First-principles data

an O vacancy near the interface of monoclinic HfO2(001) on amorphous SiO2, 3.4 Å into the amorphous SiO2 from interface 1, at a site bonded to 2 Si | DFT-HSE06 (remark: one site in one model; this method missed its lab check) | (+2/0) charge transition level above the VBM of monoclinic HfO2 2.30 eV | thermodynamic transition level (+2/0) below the monoclinic HfO2 CBM 3.39 eV | E_t − E_v (+2/0), a-SiO2 2.84 eV | trap depth below the conduction band of amorphous SiO2, +2/0 transition 4.63 eV